Calculated properties

formula  symmetry  system  theory  remark  result
Sb2S2BrI  Pmn21  isolated sheet, 1-layer-thick film  PBE0@PBE  doubtful: the step to a band edge, which was taken from another method's bands, may not hold here  ionization potential 6.5 eV
Sn3SiS8  -  Bi substituting for Sn (site 2 of 2) in a sheet, 1 in 6  DFT-PBEsol  -  vacuum work function 6.3 eV